According to HSE06+D3(BJ), SnSiS2Te2 (space group P2_1) (remark: doubtful: it includes the strain energy of another functional's geometry) has an energy of mixing from SiSTe and SnSTe in the P21/c structure of 2.990 meV/atom.